clean (-111)-oriented monoclinic HfO2 surface, surface Hf atom (bonded to 6 O, and to Br of the adsorbate; 1.3 Å below the adsorbate-free surface's top heavy atom) beside reacted HBr (split into Br (on Hf) and H (on O)), coverage 0.76 per nm² by r2SCAN ΔSCF on r2SCAN+rVV10 geometries (remark: its lab check passed, but had no case like this; its calibration, in a metal, may not carry over; other products may be lower; less sure for a transition metal in a compound) => Hf 4f7/2 XPS peak position on a binding-energy scale zeroed at the adsorbate-free surface's vacuum level and calibrated with one measured line 21.65 eV
clean MgO(100) surface, Hf atom (bonded to 4 Cl, and to O of the surface) of intact adsorbed HfCl4, coverage 0.71 per nm² by r2SCAN ΔSCF on r2SCAN+rVV10 geometries (remark: its lab check passed, but had no case like this; its calibration, in a metal, may not carry over; a bond of the surface opens; less sure, as electrons probably drifted into a level that the hole pulls down; less sure for a transition metal in a compound) => Hf 4f7/2 XPS peak position on a binding-energy scale zeroed at the adsorbate-free surface's vacuum level and calibrated with one measured line 21.82 eV
α-cristobalite SiO2(101) with 4.9 single silanols per nm², Hf atom (in Cl2HHfSe; bonded to 2 Cl and Se, and to 2 O of the surface) of the adsorbed product of the step O-HfCl3* + H2Se → O-HfCl2(SeH)* + HCl (earlier: HfCl4 binds at O-H and loses Cl as HCl), coverage 0.61 per nm² by PBEsol ΔSCF on r2SCAN+rVV10 geometries (remark: its lab check passed, but had no case like this; its calibration, in a metal, may not carry over; the product may have lower forms; less sure for a transition metal in a compound) => Hf 4f7/2 XPS peak position on a binding-energy scale zeroed at the adsorbate-free surface's vacuum level and calibrated with one measured line 22.55 eV
clean (111) surface of rhodium, Hf atom (bonded to 4 Cl, and to 3 Rh of the surface) of intact adsorbed HfCl4, coverage 1.01 per nm² by r2SCAN ΔSCF on r2SCAN+rVV10 geometries (remark: its lab check passed, but had no case like this; its calibration, in a metal, may not carry over; less sure for a transition metal in a compound) => Hf 4f7/2 XPS peak position on a Fermi-referenced binding-energy scale calibrated with one measured line 15.63 eV
bare W(110), Hf atom (in Cl3Hf; bonded to 3 Cl, and to 4 W of the surface) of the adsorbed product of the step HfCl4 → HfCl3* + Cl*, coverage 0.88 per nm² by RPBE ΔSCF on r2SCAN+rVV10 geometries (remark: its lab check passed, but had no case like this; its calibration, in a metal, may not carry over; the product may have lower forms; less sure for a transition metal in a compound) => Hf 4f7/2 XPS peak position on a Fermi-referenced binding-energy scale calibrated with one measured line 15.31 eV
NH2/NH-terminated β-Si3N4(0001) with 6.0 NH2 nm⁻² and 6.0 NH nm⁻², Hf atom (in Cl4H5HfN3Ta; bonded to 3 N, and to 4 N of the surface) of the adsorbed product of the step Hf-N-H* + TaCl5 → Hf-N-TaCl4* + HCl (earlier: HfCl4 binds at N-H and loses Cl as HCl, then NH3 replaces the grafted group's Cl with NH2, releasing HCl (three times)), coverage 0.67 per nm² by PBEsol ΔSCF on r2SCAN+rVV10 geometries (remark: its lab check passed, but had no case like this; its calibration, in a metal, may not carry over; the product may have lower forms; less sure for a transition metal in a compound) => Hf 4f7/2 XPS peak position on a binding-energy scale zeroed at the adsorbate-free surface's vacuum level and calibrated with one measured line 19.02 eV
TiN(111), with a full layer of O in the places of the next N, and H on one O in three, Hf atom (bonded to 4 Cl, and to O of the surface) of intact adsorbed HfCl4, coverage 1.08 per nm² by PBEsol ΔSCF on r2SCAN+rVV10 geometries (remark: its lab check passed, but had no case like this; an idealized termination; its calibration, in a metal, may not carry over; less sure for a transition metal in a compound) => Hf 4f7/2 XPS peak position on a Fermi-referenced binding-energy scale calibrated with one measured line 16.52 eV
gaseous hafnium tetrachloride (HfCl4), Hf atom (bonded to 4 Cl), isolated molecule by r2SCAN ΔSCF on r2SCAN+rVV10 geometries (remark: its lab check passed, but lacked some of these elements; its calibration, in a metal, may not carry over; less sure for a transition metal in a compound) => Hf 4f7/2 XPS binding energy on the vacuum scale with single-line experimental calibration 24.27 eV
hydroxylated (0001) surface of α-Al2O3 with a bridging OH density of 15.3 nm⁻², Hf atom (in C13H17HfO; bonded to O and 6 C, and to 3 O of the surface) of the adsorbed product of the step O-H* + Hf(MeCp)2Me(OMe) → O-Hf(MeCp)2(OMe)* + CH4, coverage 0.73 per nm² by PBEsol ΔSCF on r2SCAN+rVV10 geometries (remark: its lab check passed, but had no case like this; its calibration, in a metal, may not carry over; the product may have lower forms; less sure for a transition metal in a compound) => Hf 4f7/2 XPS peak position on a binding-energy scale zeroed at the adsorbate-free surface's vacuum level and calibrated with one measured line 19.75 eV
bare a-InGaZnO4, Hf atom (bonded to 4 Cl, and to 2 O of the surface) of intact adsorbed HfCl4, coverage 0.86 per nm² by HSE06 ΔSCF on r2SCAN+rVV10 geometries (remark: its lab check passed, but had no case like this; one small patch, and a learned potential made the glass; its calibration, in a metal, may not carry over; less sure for a transition metal in a compound) => Hf 4f7/2 XPS peak position on a binding-energy scale zeroed at the adsorbate-free surface's vacuum level and calibrated with one measured line 23.21 eV
Ru(0001)-(2×2) with 0.25 ML of O in hcp sites, Hf atom (bonded to 4 F, and to O of the surface) of intact adsorbed HfF4, coverage 0.99 per nm² by r2SCAN ΔSCF on r2SCAN+rVV10 geometries (remark: its lab check passed, but had no case like this; its calibration, in a metal, may not carry over; less sure for a transition metal in a compound) => Hf 4f7/2 XPS peak position on a Fermi-referenced binding-energy scale calibrated with one measured line 16.51 eV